[HSE06 hybrid DFT] AgCu3O2 (space group No. 166), (0001) surface, slab thickness = 12.3 Å: ionization potential = 6.18 eV
[r2SCAN meta-GGA] germanium disulfide (space group No. 122), neutral V_Ge center, 24 atoms per supercell: computed widest gap near the Fermi level = 1.953 eV, computed gap between filled and empty levels = 1.953 eV [lab value: undoped GeS2 (phase not stated): band gap 3.4 eV]
[PW91] In2AlP3 (space group No. 119), (100) surface, slab thickness = 6.1 Å: ionization potential = 5.18 eV
[DFT (PBEsol)] Au (space group Im-3m), (111) surface, 13.1 Å film: surface energy = 1.23 J/m² [lab value: Au (fcc, Fm-3m): mean surface energy 1.4 J/m² (solid surface tension)]
[PBE+D3(BJ)] HfSnS2Se2 (space group No. 12): lattice constant a = 13.57 Å, lattice constant b = 3.679 Å, lattice constant c = 6.476 Å, density = 6.028 g/cm³, mean distance to the nearest neighbour = 2.605 Å, β of the conventional cell = 117.8 °
[DFT (PBEsol)] TiWTe8 (space group No. 89), (100) surface, slab thickness = 6.4 Å: surface energy = 0.19 J/m²
[MACE-MPA-0 (machine-learned potential)] MnFeCo (space group No. 107): energy of formation = 0.02 eV per atom
[MACE-MPA-0 (machine-learned potential)] Cd2ZnS3 (space group No. 156), In_Zn center (site 1 of 2), 1 out of 6: substitution energy = 0.60 eV
[rev-vdW-DF2] HfTiS2Se2 (space group Pm), N substituting for S (next to 2 Hf and 1 Ti), 1 in 8: density of states within about 0.4 eV of the Fermi level = 0.179 states/eV per atom
[DFT (PBE)] ordered Sr0.5Ca0.5Br2 (space group No. 166): computed band gap = 4.01 eV
[DFT (PBEsol)] ZrCuSiP (space group P4/nmm), (100) surface, 3.6 Å film: mean distance to the nearest neighbour = 2.370 Å, distance between the film's outermost nuclei = 2.792 Å, shortest distance between two atoms = 2.275 Å
[DFT (PBEsol)] Fe3Sn (space group No. 225): energy of formation = 0.04 eV per atom